First-principles data

Q: What does ωB97M-V//ωB97X-D3(BJ) give for the gas-phase dissociation Si(NEtMe)(OMe)3⁺ → Si(OMe)3⁺ + NEtMe (remark: not checked against measurements)?
A: The energy change on dissociation at 0 K is 2.78 eV.

Q: What does r2SCAN meta-GGA give for a regular Ga-O bond near the interface of Al2O3 on GaN(0001) (0.1 Å into the amorphous Al2O3 from interface 1, the Ga face, (0001), of GaN against Al2O3, total charge 0, reaction: Ga-O + H2 → Ga-H + H-O) (remark: one path at one site in one model; not checked against measurements)?
A: The energy of the reaction-path starting point relative to the neutral site and H₂ at infinite separation is 0.86 eV, the apparent activation energy relative to the separated neutral site and gas-phase H₂ is 1.73 eV and the energy of the final state with respect to the neutral site plus free H₂ is 1.49 eV.

Q: What does r2SCAN meta-GGA give for amorphous InGaZnO4 (cooled at 270 K/ps) (remark: a learned potential made the glass)?
A: The P(CN = 4) for In is 3 %, the P(CN = 5) for In is 48 %, the P(CN = 6) for In is 48 % and the P(CN = 7) for In is 1 %.

Task: estimate the r²SCAN-D4//ωB97X-D3(BJ) result for the gas-phase dissociative electron attachment e⁻ + Ti(MeCp)Cl3 → Ti(MeCp)Cl2⁻ + Cl (remark: not checked against measurements).
Answer: minimum energy thermochemically required for the reaction at 0 K 2.58 eV

Task: estimate the r²SCAN+rVV10 result for a Se vacancy with added 2 F near the interface of amorphous HfO2 on monolayer WSe2 (1.6 Å into the monolayer WSe2 from interface 1) (remark: one site in one model; the same calculation in HSE06 missed its lab check).
Answer: Fermi level at the 0/-1 charge-state crossover, relative to the monolayer WSe₂ VBM 0.91 eV and Fermi level at the -1/-2 charge-state crossover, relative to the monolayer WSe₂ VBM 1.39 eV

Task: estimate the transition-state theory on optB88-vdW//r²SCAN+rVV10 result for the reaction Ta(NMe2)5 → Ta(NMe2)4* + NMe2* (Ta(NMe2)5 = pentakis(dimethylamido)tantalum) at a full inhibitor layer of acetic acid (bound by AcOH → C2H3O2* + ½ H2; 7.4 per nm²) on clean W(110) surface (1.48 nm² cell, gas at 10 Pa) (remark: not checked against measurements; a surface atom is drawn up, over an unknown barrier; from a constrained structure, not a true saddle; the inhibitors move aside, over an unknown barrier; with estimated vibrations).
Answer: Arrhenius parameter E_a for the rate constant from the adsorbed state at 250 °C 7.36 eV, log10 of the rate constant from the adsorbed state in s⁻¹ at 250 °C -61.3 and log10 of the reactive sticking coefficient at 250 °C -74.0

Task: estimate the r²SCAN+rVV10 result for a surface Mo atom (bonded to O and 10 Mo, and to Ru of the adsorbate; 1.1 Å below the adsorbate-free surface's top heavy atom; one of 2 alike) beside reacted (benzene)(1,3-cyclohexadiene)ruthenium (split into C6H8Ru (on Mo and O) and C6H6 (with no bond to the surface)) on Mo(110) with half a monolayer of O adsorbed at three-fold hollows in a (2×1) pattern (coverage 0.89 per nm²) (remark: other products may be lower).
Answer: bond length d(Mo-O) 2.04 angstrom, shortest Mo–Mo bond 2.61 angstrom, longest Mo–Mo bond length 3.25 angstrom and molybdenum–ruthenium bond distance to the adsorbate 2.96 angstrom

Q: What does HSE06 hybrid DFT give for nitrogen at an interstitial site (Nᵢ) in alpha-aluminum(III) oxide (charge 0, spin 1/2, about C1 symmetry, nucleus: O with 4 Al at 1.86 to 1.99 Å, 2.52 Å from the atom with the most spin)?
A: The integrated p spin density inside the atomic PAW sphere is 0.007 electrons.

Q: What does optB88-vdW//r²SCAN+rVV10 give for the reaction Cl* + H2 → H* + HCl on Cu(100), with half a layer of Cl in fourfold hollows (c(2×2)) (1.01 nm² cell) (remark: not checked against measurements)?
A: The ΔE_r for forming the adsorbed products from the non-interacting reactants is 0.81 eV, the ΔE_r for non-interacting reactants going to non-interacting products is 1.01 eV and the E_des of the gaseous product is 0.20 eV.

Task: estimate the B2GP-PLYP-D3(BJ)//ωB97X-D3(BJ) result for the gas-phase dissociation Rh(OMe)3 → Rh(OMe)2 + OCH3 (remark: not checked against measurements).
Answer: BDE(0 K) 2.48 eV

Task: estimate the r²SCAN ΔSCF on r²SCAN+rVV10 geometries result for an F atom (in FN; bonded to N) of reacted NF3 (split into FN (on Ru) and 2 × F (on Ru)) on Ru(0001) with one hcp-bound O atom per four top-layer Ru atoms (2×2 periodicity) (coverage 0.99 per nm²) (remark: not checked against measurements; other products may be lower).
Answer: F 1s CLS vs. N-bonded F in gas-phase NF₃ (WF of the adsorbate-free surface added) -5.44 eV, F 1s BE shift, initial-state part (adsorbate-free surface WF added, reference: F bonded to N in gas-phase NF₃) -1.14 eV and final-state effect on the F 1s core-electron binding energy shift from F bonded to N in gaseous NF₃, with energy scales aligned by adding the adsorbate-free surface's work function -4.30 eV

Q: What does scalar-relativistic r²SCAN give for a neutral Zn atom interacting with a neutral W atom in vacuum (lowest electronic state found, spin-unrestricted)?
A: The net number of unpaired electrons at 1.4 Å is 4, the net number of unpaired electrons at 1.5 Å is 4, the net number of unpaired electrons at 1.6 Å is 4, the net number of unpaired electrons at 1.8 Å is 6, the net number of unpaired electrons at 2 Å is 6 and the net number of unpaired electrons at 2.2 Å is 6.

Task: estimate the r²SCAN+rVV10 result for a 4-atom W cluster on TiN(111), with a full layer of O in the places of the next N, and H on one O in three (lowest flat-lying form) (remark: the flat form may be barely stable, or a saddle; an idealized termination).
Answer: minimum W-W interatomic distance in the cluster 2.46 angstrom, shortest distance to a surface O atom 1.98 angstrom, cluster charge by Bader (QTAIM) partitioning 1.34 e, total Hirshfeld spin moment of the cluster 7.0 μB and adhesion energy relative to the free cluster frozen in its supported geometry (positive = bound) 6.03 eV

Task: estimate the rev-vdW-DF2 result for dissociation of adsorbed cyclo[CH₂CH₂CH₂CH₂CH] into cyclo[CH₂CH₂CH₂CHCH]* and H* on Ir(211) (remark: this method missed its lab check).
Answer: energy barrier for the surface reaction from the adsorbed initial state 0.02 eV

Q: What does PBEsol (partly with r²SCAN force constants) + T-matrix and Boltzmann transport give for arsenic at the nitrogen position (As_N) in α-gallium mononitride (neutral, averaged over directions) (remark: the same calculation in r2SCAN missed its lab check)?
A: The κ_lat(300 K) at a defect concentration of 1×10¹⁷ cm⁻³ is 224 W/(m K), the lattice thermal conductivity at 300 K for a defect concentration of 1 × 10¹⁸ cm⁻³ is 220 W/(m K), the lattice thermal conductivity at 300 K for a defect concentration of 1 × 10¹⁹ cm⁻³ is 194 W/(m K), the κ_latt(300 K) at a defect concentration of 1×10²⁰ cm⁻³ is 117 W/(m K) and the phonon thermal conductivity at 300 K and a defect density of 1 × 10²¹ cm⁻³ is 45.8 W/(m K).

Q: What does PBEsol on HSE06 geometries give for a C dangling bond (backed by three Si) (charge -1; 0.8 Å into the 4H-SiC from the interface at the C face (000-1) of 4H-SiC; nearest its centre are C at 0.0 Å, Si at 1.8 Å and Si at 1.8 Å) in a stack of SiO₂/4H-SiC (polar faces, model 4) (remark: atoms' shifts narrowly missed their lab check; one small model of the interface)?
A: The change in initial-state C 1s binding energy caused by the defect at one atom 0.0 Å from its centre is -1.73 eV, the defect-induced Si 2p core-level binding energy shift (initial-state approximation, mean of 3 atoms at 1.8 Å from the defect centre) is -0.84 eV, the defect-induced initial-state C 1s binding-energy shift averaged over 2 atoms 3.0 Å from the defect center (lower-valued of 2 site types at that distance) is -0.60 eV, the defect-induced C 1s XPS binding energy shift in the initial-state approximation for the one atom of the higher-valued of 2 types located 3.0 Å from the center of the defect is -0.54 eV, the change in initial-state Si 2p binding energy caused by the defect at one atom 3.1 Å from its centre is -0.48 eV and the defect-induced C 1s core-level binding energy shift (initial-state approximation, single atom at 3.1 Å from the defect centre, lower-valued of 2 groups there) is -0.62 eV.

Task: estimate the detailed balance with unit sticking on r²SCAN+rVV10//rev-vdW-DF2 result for C2H4 adsorbed on Al-terminated γ-TiAl(110) (remark: the same calculation in rev-vdW-DF2 missed its lab check on binding energies; the slab's lower magnetic state isn't used).
Answer: log10 of the thermal desorption rate constant k_des in s⁻¹ at 200 °C 12.7, log10 of the thermal desorption rate constant k_des in s⁻¹ at 300 °C 13.4 and log10 of the thermal desorption rate constant k_des in s⁻¹ at 400 °C 13.9

Q: What does HSE06 hybrid DFT give for interstitial Mo in ceria (CeO2) (Fm-3m) (remark: a lower state may be missing; less sure for a partly filled d or f shell; r2SCAN misplaces the host's 4f levels; a charge may not be stable; the host's gap may be too narrow; this method missed its lab check)?
A: The (4+/3+) level relative to the valence band maximum is 1.87 eV, the (4+/3+) level's depth below the conduction band minimum is 1.76 eV, the (3+/2+) level relative to the valence band maximum is 1.99 eV and the (3+/2+) level's depth below the conduction band minimum is 1.64 eV.

Task: estimate the HSE06-D3(BJ)//r²SCAN+rVV10 result for acetylacetone (enol) adsorbed on amorphous WO₃ slab with a surface OH density of 4.1 per nm², modeling the native oxide on tungsten (1.46 nm² cell) (remark: not checked against measurements; one patch of a glass that a learned potential made).
Answer: adsorption energy for molecular (undissociated) adsorption, negative if favourable -1.07 eV

Q: What does HSE06 hybrid DFT give for near-interfacial V_O defect with one H atom added, a-SiO₂ on a-InGaZnO₄ (0.7 Å into the amorphous InGaZnO4 from interface 2) (remark: one site in one model; shallow levels aren't counted; the passivant doesn't stay bonded at the defect; includes a wider rearrangement of the stack; its depth differs with its charge)?
A: The lowest-formation-energy charge state across the whole amorphous InGaZnO₄ band gap is 3 e.

Task: estimate the optB88-vdW on rev-vdW-DF2 geometries result for an ordered monolayer of the thiol C4H10S (R-SH → RS* + ½ H2, R = butyl) on bare Co(0001) surface (4.76 molecules per nm², 1 per cell) (remark: not checked against measurements; noisy by about 0.05 eV).
Answer: bare-surface work function Φ_0 5.23 eV

Q: What does DFT-LDA give for LaScO₃ with the perovskite structure ((001) film at -1% biaxial strain, space group P21/m) (remark: not checked against measurements)?
A: The ΔE_strain relative to the unstrained structure is 11.4 meV per formula unit and the in-plane stress (σ_xx + σ_yy)/2 (tensile positive) is -3.1 GPa.

Q: What does r2SCAN meta-GGA give for an isolated [010] wire in vacuum, 0.74 nm in diameter, of iridium monosilicide (IrSi) (Pnma, No. 62) (10 atoms per repeat, as Ir5Si5, 300 K, current along the wire, by projection on atomic spheres) (remark: magnetic here, unlike the bulk, perhaps spuriously; functionals differ widely on its moments; its moments gain little, and may vanish with more k-points)?
A: The fraction of the ballistic conductance carried by undercoordinated atoms is 83.0 %.

Task: estimate the rev-vdW-DF2 result for gaseous Y2(C4H14NSi2)6 (C4H14NSi2 has SMILES C[SiH](C)[N-][SiH](C)C) (from the crystal with space group P-1, 2 formula units per primitive cell).
Answer: total dipole moment 1.65 D, lowest harmonic wavenumber 18 cm^-1, mean Y–N bond distance 2.362 angstrom and mean bridged Y-Y distance 3.636 Å

Task: estimate the r²SCAN-D4/SMD//B3LYP-D4 result for the aqueous cleavage of the Si-O bond of Si(CH3)2(OSi(CH3)3)-OSi(CH3)3 by acid hydrolysis with H3O⁺ (3 further explicit waters, etchant at 1 mol/L, direct path with no adduct) (remark: this method missed its lab check; the vibrations don't confirm a saddle; probably too high, as the hydronium must stay beside the bond).
Answer: Gibbs free energy barrier at 25 °C (largest rise from the reactants or any preceding minimum) 91.6 kJ mol⁻¹ and lg(k/s⁻¹) per bond from Eyring theory at 25 °C and c(etchant) = 1 mol/L -3.3

Q: What does r²SCAN+rVV10 give for wurtzite GaN alloyed with Sc at 8.33% of the cation sites ((0001) film at +1% biaxial strain, one quasi-random Ga44Sc4N48 cell)?
A: The effective coordination of Ga atoms is 4.0, the average length of bonds to Ga is 1.957 angstrom, the effective coordination of Sc atoms is 4.0, the average length of bonds to Sc is 2.073 angstrom, the effective coordination of N atoms is 4.0 and the average length of bonds to N is 1.964 angstrom.

Task: estimate the HSE06 on r²SCAN geometries result for an O atom (bonded to 4 Zn; 4.00 Å from the defect) at interstitial H (charge -1; as a hydroxyl; nearest metals Zn at 2.5 Å, In at 2.5 Å, Zn at 2.6 Å, Zn at 2.6 Å and In at 2.7 Å) in amorphous InGaZnO_x (In/Ga/Zn molar ratio 1/1/4) (remark: such values missed their lab check; a learned potential made the glass; it may ionize in a larger cell; metals trap two of the electrons, and in HSE06 such forms are almost never as stable as charge +1; includes a lasting rearrangement of the glass; the sign means little, as η is near 1).
Answer: nuclear quadrupole coupling constant C_Q of ¹⁷O -2.37 MHz

Q: What does RPBE//rev-vdW-DF2 give for the reaction Ir(EtCp)(cod)* → Ir(cyclo[CH2CH2CHCHCH2CHCHCH])(EtCp)* + H* on Al/Ir-terminated IrAl(110) (cod: 1,5-cyclooctadiene) (remark: this method puts whole depositions too far uphill)?
A: The reaction energy for separately adsorbed reactants and products is 0.05 eV.

Task: estimate the r2SCAN meta-GGA result for an O atom (bonded to 1 In and 3 Zn; 3.75 Å from the defect) at interstitial H (charge -1; as a hydroxyl; nearest metals Zn at 2.3 Å, Zn at 2.3 Å, Zn at 2.6 Å, Zn at 2.7 Å and Zn at 2.9 Å) in amorphous ternary oxide containing indium and zinc in a mole ratio of 1 to 5 (remark: not checked against measurements; a learned potential made the glass; it may ionize in a larger cell; metals trap two of the electrons, and in HSE06 such forms are almost never as stable as charge +1; without the cell's charged background, about 0.2 eV higher per unit of positive charge; with the core hole its sign may differ).
Answer: initial-state O 1s core-level shift (CLS) from the mean O binding energy in the defect-free film -0.01 eV and O 1s binding energy shift in the initial-state approximation, relative to the same atom without the defect 0.10 eV

Q: What does HISS give for Ga on Hf's site in HfZrO4 (Pc) (net spin 2 μB at charge +1 and 1 μB at charge 0, in a metastable form at charge 0) (remark: the same atoms are lower as another defect; such values missed their lab check)?
A: The structural relaxation energy of the q = +1 state from the atomic positions of the q = 0 state is 1.39 eV, the mean number of phonons emitted (Huang–Rhys factor) on relaxing in charge state +1 from the charge 0 geometry is 44, the ħΩ (charge +1, +1/0 configuration coordinate) is 28 meV, the structural relaxation energy of the q = 0 state from the atomic positions of the q = +1 state is 1.40 eV, the mean number of phonons emitted (Huang–Rhys factor) on relaxing in charge state 0 from the charge +1 geometry is 44 and the ħΩ (charge 0, +1/0 configuration coordinate) is 28 meV.

Q: What does PBEsol ΔSCF on r²SCAN+rVV10 geometries give for a C atom (in C7H13N2Zr; bonded to H, 2 C and Zr; one of 5 alike) of the adsorbed product of the step O-Zr(C5H5)(NMe2)2* + NH3 → O-Zr(C5H5)(NH2)(NMe2)* + HNMe2 (earlier: ZrCp(NMe2)3 binds at O-H and loses NMe2 as HNMe2) on α-cristobalite SiO2(101) with 4.9 single silanols per nm² (coverage 0.61 per nm²) (remark: not checked against measurements; the product may have lower forms)?
A: The core-level C 1s binding-energy shift (relative to C bonded to H, 2 C and Zr in gaseous ZrCp(NMe2)3) is 0.37 eV.

Q: What does optB88-vdW//rev-vdW-DF2 give for the (010) face of titanium disilicide (TiSi₂) (Fddd, No. 70) (outer planes as cut: Ti/Si/Si/Ti at depths of 0.0/0.7/1.4/2.1 Å, axes: 4.8 × 8.3 × 8.5 Å) (remark: not checked against measurements; in this method the crystal is unstable against its neighbouring phases)?
A: The surface formation energy (at mid-range chemical potentials) is 2.50 J/m^2.